Simulation summary

At the r²SCAN+rVV10 level, a C atom (in C7H18NSi, which has no bond to the surface; bonded to 3 H and Si; one of 3 alike) of reacted trimethyl(pyrrolidino)silane (turned into C7H18NSi (with H from the slab, with no bond to the surface)) on amorphous SiO$_{2}$ with 4.1 OH groups/nm² (adsorbed at a surface density of 0.69 × 10¹⁴ per cm²) (remark: one small patch, and a learned potential made the glass; the surface is metastable, as it has a lower form; other products may be lower) shows a C-H bond distance of 1.09 Å, a C-Si bond distance of 1.85 Å and a z coordinate relative to the highest non-hydrogen atom of the slab without adsorbate of 3.1 Å. At the rev-vdW-DF2//r²SCAN+rVV10 level, tricarbonyl(trimethylenemethane)ruthenium adsorbed on a full inhibitor layer of iodoethane (bound by EtI → C2H4* + I* + ½ H2; 2.5 per nm²), less one molecule per cell, on bare Ru(0001) surface (simulation cell cross-section 1.57 nm²) (remark: not checked against measurements; the inhibitors move aside, over an unknown barrier) shows an energy of molecular adsorption, with negative values meaning bound of -2.89 eV. According to DD-PBE0 on HSE06 geometries, W$_{\mathrm{i}}$ in GaN (gallium nitride) (charge +3, spin 1/2, about Cs symmetry, nucleus: Ga with 4 N at 1.90 to 1.97 Å, 2.95 Å from the atom with the most spin, mean of 2 alike) has a ⁶⁹Ga quadrupolar coupling constant C$_{Q}$ of -24.2 MHz and a Voronoi spin population of the atom of 0.012 electrons. According to r²SCAN on r²SCAN+rVV10 geometries, a Si atom (bonded to 2 N and 2 C) of intact adsorbed SiMe2(NMe2)2 on hydroxylated monoclinic HfO2(-111), with 2.3 terminal OH and 2.3 bridging OH per nm² (coverage 0.76 per nm²) has a Q$_{Bader}$ of Si (ground state) of 2.91 e, a QTAIM charge of Si in the presence of the core hole, including the hole's charge of 2.34 e and an increase in the adsorbate's Bader electron population with the core hole (an overestimate of the charge transfer) of 0.11. At the B3LYP-D4/C-PCM level, the reaction of the OH⁻ anion with Ga(OH)$_{2}$(H$_{2}$O)–PH$_{2}$ (model compound for GaP) that cleaves the Ga–P linkage in water (no further explicit waters, etchant at 1 mol/L, hydrolysis) (remark: this method missed its lab check; the metal has fewer neighbors than in many solids, so may react far more easily than its film; the metal may hold too few waters; with so few waters the separated reactants lie too high, so the etchant seems too reactive; ωB97M-V's barriers on metals are below measured ones) shows a free-energy increase ΔG at 25 °C between the two states identified by ωB97M-V as setting the barrier of 111.7 kJ mol⁻¹. According to DD-PBE0 on HSE06 geometries, Mg on Si's site in diamond cubic Si (Fd-3m) (charge 0, spin 1, about C3v symmetry, nucleus: Si with 4 Si at 2.35 to 2.36 Å, 3.69 Å from the atom with the most spin, mean of 6 alike) (remark: the isotropic part lacks core polarization) has a ²⁹Si a$_{iso}$ of -6.40 MHz and an anisotropic HF interaction constant b for ²⁹Si (defined by A∥ = a + 2b) of -2.29 MHz. According to ωB97X-D3(BJ), gaseous Al(OEt)2⁻ (singlet, anion of: diethoxoaluminium) has a zero-point vibrational energy of 3.806 eV. According to HISS, interstitial H in amorphous InGaZnO4 (remark: a learned potential made the glass; the activation energy is too high, to judge by measurements) has a σ$_{Em}$,LR over samples, from the deepest site, q = +1 of 0.24 eV. At the RPBE//rev-vdW-DF2 level, the surface reaction SiI$_{2}$(CH$_{3}$)$_{2}$_ads → SiI(CH$_{3}$)$_{2}$_ads + I_ads on single-crystal Mo(110) (remark: it probably has a faster way to split; further bonds break past the saddle) shows an E$_{a}$ from the adsorbed reactant of 0.05 eV and a transition-state energy relative to the gas-phase reactant of -0.17 eV. According to ωB97M-V//PBE0-D3(BJ), the gas-phase reaction [Hf(OiPr)4]2 → 2 Hf(OiPr)4 (remark: not checked against measurements) has a dissociation enthalpy ΔH at 298 K of 176.0 kJ mol⁻¹, a Gibbs free energy change of the reaction at 298 K and 1 bar of 83 kJ mol⁻¹, a Gibbs free energy change of the reaction at 500 K and 1 bar of 21 kJ mol⁻¹ and a Gibbs free energy change of the reaction at 700 K and 1 bar of -39 kJ mol⁻¹. According to r²SCAN-D4//ωB97X-D3(BJ), the gas-phase dissociative electron attachment e⁻ + Ru(C6H6)(cod) → Ru(cod)⁻ + C6H6 (cod: 1,5-cyclooctadiene) (remark: not checked against measurements) has a thermochemical threshold E$_{th}$(0 K) of 2.26 eV. According to DD-RSH-CAM, interstitial H in beta-Si3N4 (P63/m) has a nearest-neighbour H–N distance, charge state +1 of 1.08 Å and a nearest-neighbour H–Si distance, charge state -1 of 1.59 Å. At the HSE level, a regular Al-O bond near the interface of Al2O3 on cation-terminated In0.5Ga0.5As(001) (1.3 Å into the amorphous Al2O3 from interface 1, the upper cation-terminated (001) face of In0.5Ga0.5As against Al2O3, total charge 0, reaction: among the atoms of Al-O + H2, a step that breaks Ga-O, O-Al, O-Al and H-H and forms Ga-H, In-O and O-H) (remark: one path at one site in one model; the start differs between HSE06 and r2SCAN; not checked against measurements) shows an IS energy referenced to the separated reactants, neutral site and gas-phase H$_{2}$ of 0.07 eV. At the rev-vdW-DF2 level, the reaction CHCC* → CHC* + C* on Ir(211) shows a transition-state C–C bond length for the bond being broken of 2.10 Å, a magnitude of the imaginary frequency at the transition state in the rigid-slab approximation of 335 cm-1, a net QTAIM charge on the adsorbate in the transition state of -0.78 e and a ΔZPE‡ (forward) of -0.04 eV. At the GGA-PBEsol level, the band of the scissor of SiH2 bonded to two Ge (one mode per cell) at the reacting site before the step Cl* + H* → HCl(g) (with both atoms from the first of two neighbouring top atoms that aren't dimerised (SiH-Cl and SiH-H); each site atom also has an outer H) on otherwise H-covered Ge(001)-2×1, with its top layer of Si (supercell cross-section 2.6 nm²) (remark: not checked against measurements; rough, from few k-points) shows an in-plane infrared intensity I$_{x}$ + I$_{y}$ per cell of 4.8 km/mol. At the scalar-relativistic r²SCAN level, a free pair of neutral zinc and rhodium atoms (lowest state found, a positive value means Rh is the positive end of the dipole) shows a dipole moment at a separation of 0.3 Å of -1.21 D, a dipole moment at a separation of 0.35 Å of -0.37 D, a dipole moment at a separation of 0.4 Å of 0.45 D, a dipole moment at a separation of 0.45 Å of 0.61 D, a dipole moment at a separation of 0.5 Å of 1.64 D and a dipole moment at a separation of 0.6 Å of 1.28 D.